DFT results

compound & symmetry & theory & average distance from the Rh site to its 12 nearest neighbors [Å] \\
\hline
Pt-Rh-Cu compound Pt$_{4}$RhCu$_{5}$ & C2/m & r²SCAN & 2.676 \\